Computed values

crystal & space group & system & theory & remark & result \\
\hline
reaction Al(C2H5)(EtCp)* → Al(C2H5)* + (EtCp)* on Al/Ru-terminated RuAl(110) & - & - & harmonic transition-state theory on rev-vdW-DF2 & this method missed its lab check on barriers; an adsorbate's ring lies on the surface, and has nearly left its metal & lg(k$_{fwd}$/s⁻¹) at 200 °C 10.4; lg(k$_{fwd}$/s⁻¹) at 300 °C 11.0; lg(k$_{fwd}$/s⁻¹) at 400 °C 11.3 \\
elementary step SiH$_3$CH$_3$* → SiH$_2$CH$_3$* + H* on the Rh-precovered (20.2 per nm²) Si-terminated RhSi(011) surface of MnP type, axes b < a < c & - & in-plane cell area 1.58 nm² & RPBE//rev-vdW-DF2 & the saddle has no imaginary mode on a rigid slab; the saddle is mainly another motion than the bond's breaking; further bonds break past the saddle & transition-state energy relative to the separately adsorbed products 2.02 eV; transition-state level on the energy profile, with the gas-phase reactant as zero -0.44 eV \\
Ga-vacancy defect near the interface of a pseudomorphically strained In$_{0.5}$Ga$_{0.5}$As epilayer on InP(001) & - & 2.3 Å into the In$_{0.5}$Ga$_{0.5}$As from interface 1, site bonded to 4 As & HSE06 hybrid DFT & one site in one model; the defect moves or rebonds away from this site & net spin magnetic moment in charge state +1 0.00 μB; smallest As-As interatomic distance across the vacant site (charge state +1) 2.48 Å \\
the reaction cyclo[C(CH2CH3)(SiH2)CHCHCHCH]* → cyclo[C(CH2CH3)(SiH)CHCHCHCH]* + H* on Co/Si-terminated CoSi2(110) & - & - & harmonic transition-state theory on optB88-vdW//rev-vdW-DF2 & the same calculation in rev-vdW-DF2 missed its lab check on barriers; no saddle was found on the path & lg(k$_{fwd}$/s⁻¹) at 200 °C 12.0; lg(k$_{fwd}$/s⁻¹) at 300 °C 12.4; lg(k$_{fwd}$/s⁻¹) at 400 °C 12.6; log10 k$_b$ (s⁻¹ per site, unit coverages) at 300 °C 12.6 \\
decomposition of surface-bound MoOF$_4$ to surface-bound MoOF$_3$ and F on Mo(110) with 3.6 coadsorbed C$_2$H$_5$ per nm² & - & in-plane cell area 1.12 nm² & harmonic transition-state theory on r2SCAN+rVV10//rev-vdW-DF2 & the same calculation in rev-vdW-DF2 missed its lab check on clean surfaces' barriers; the barrier may be too high, as the path starts above the reactants' lowest state; may be too fast, as any rise to the separated fragments isn't counted & log10 γ (reaction probability per gas-phase collision with the surface, no blocking by the layer, 300 °C) 0.0 \\
indium gallium zinc oxide & P2/m & Al incorporated on the Zn sublattice neighboring Li incorporated on the Zn sublattice (AlZn–LiZn), Ga/Zn row ordering, +1 charge state, spin-1/2, near-C1 symmetry & DD-PBE0 on HSE06 geometries & - & net spin magnetization summed over all Al sites 0.00 electrons; net spin magnetization summed over all Ga sites -0.02 electrons; net spin magnetization summed over all In sites 0.00 electrons; net spin magnetization summed over all Li sites 0.00 electrons; net spin magnetization summed over all O sites 1.02 electrons; net spin magnetization summed over all Zn sites 0.00 electrons \\
corundum (aluminum(III) oxide) & - & interstitial Rh atom ($\mathrm{Rh_{i}}$), charge 0, spin 1/2, about C1 symmetry, nucleus: Al with 6 O at 1.85 to 1.97 Å, 3.99 Å from the atom with the most spin & HSE06 hybrid DFT & - & aluminum-27 nuclear quadrupole coupling eQV_zz/h 1.81 MHz; η$_Q$ 0.82; N↑ − N↓ in the atom's Voronoi cell 0.005 electrons; atomic s spin population ρ$_s$ (PAW sphere) 0.002 electrons; p-orbital spin population in the atom's PAW sphere 0.002 electrons; d contribution to the site's PAW-sphere spin magnetisation 0.001 electrons \\
a-HfO$_2$ surface at a coverage of 6.7 OH/nm² & - & band of the O-H stretch of hydrogen-bonded OH bonded to two Hf (one mode per cell) at the reacting site before the step O-H* + O-HfCl3* → (O)2HfCl2* + HCl (earlier: HfCl4 binds at O-H and loses Cl as HCl), in-plane cell area of 1.2 nm² & r2SCAN+rVV10 & such values missed their lab check in r2SCAN+rVV10; one small patch, and a learned potential made the glass & harmonic vibrational wavenumber ν̃ 2540 1/cm; harmonic freq. (deuterated, H → D) 1857 1/cm \\
reaction HCOOH* → HCO* + OH* on Ru(0001) precovered with 1.3 dmpd per nm² & - & 1.59 nm² cell, dmpd: 2,4-dimethylpentadienyl & RPBE//rev-vdW-DF2 & - & E$_{TS}$ − E$_{IS}$, with the adsorbed reactant as initial state 0.59 eV \\
(10$\bar{1}$0) surface of AlN with one NH$_2$ group on each outermost aluminum atom and one hydrogen atom on each outermost nitrogen atom & - & reaction N-H* + SiH2(NEt2)2 → N-SiH2(NEt2)* + HNEt2 (first ligand exchange), in-plane supercell area of 0.93 nm² & transition-state theory on r2SCAN+rVV10 & this method missed its lab check on barriers; a higher saddle may lie on the way; crowded by its periodic images & lg(k/s⁻¹) for passage over the barrier from the adsorbed state at 100 °C 0.6; lg(k/s⁻¹) for passage over the barrier from the adsorbed state at 200 °C 2.9; lg(k/s⁻¹) for passage over the barrier from the adsorbed state at 300 °C 4.4; lg(k/s⁻¹) for passage over the barrier from the adsorbed state at 400 °C 5.4 \\
zinc-blende GaP & F-43m & N on P's site next to a vacancy of Ga, charge -2, spin 1/2, about C1 symmetry, nucleus: P with 3 Ga at 2.34 to 2.37 Å, with the most spin & r2SCAN on HSE06 geometries & the isotropic part lacks core polarization & isotropic hfcc a(³¹P) 550 MHz; ³¹P anisotropic hyperfine coupling constant b (A∥ = a + 2b) 124 MHz \\
antipolar orthorhombic (Pbca) Hf0.75Zr0.25O2 with Ge on 3.12% of the cation sites & - & stress-free, one quasi-random Hf23Zr8GeO64 cell & r2SCAN+rVV10 & not checked against measurements & shortest edge length of the pseudo-cubic unit cell 4.998 Å; b$_{pc}$ (a$_{pc}$ ≤ b$_{pc}$ ≤ c$_{pc}$) 5.049 Å; max(a$_{pc}$, b$_{pc}$, c$_{pc}$) 5.215 Å \\